Simulation summary

Within DFT (PBEsol), F at the Σ11 (113)[1-10] symmetric tilt grain boundary in fcc Rh (one solute atom per 0.84 nm²) (remark: the same calculation in r2SCAN missed its lab check) is found to have a minimum segregation energy over all sites, relative to a substitutional site in bulk Rh (negative if bound) of -0.80 eV.